Simulation summary

r2SCAN+rVV10 with HSE06 band edges predicts that As on the Te site in As1 In1 Te1 Zn1 (No. 160) (Δμ at the growth limit of lowest defect ΔH_f) has a formation energy with Fermi level at valence band top (charge +1) of 1.34 eV, a formation energy with Fermi level at valence band top (charge 0) of 0.57 eV and a formation energy with Fermi level at valence band top (charge -1) of 0.61 eV. r2SCAN+rVV10 predicts that the (0001) surface of ditin trioxide (No. 148) (Sn-terminated, with 3 O beneath) has a cleavage energy of 16.2 meV/Å² and a tensile surface stress averaged over directions of 0.1 N/m. r2SCAN+rVV10 gives the (111) surface of cerium diantimonide (No. 64) (Sb-terminated, with Sb and Sb beneath) an outer atoms move out from slab middle (Sb) of -0.68 Å. r²SCAN predicts that the (001) surface of scandium orthoaluminate perovskite (No. 62) (terminated by 2 O, with O beneath, from the bulk band edges) has an electron affinity of 1.75 eV.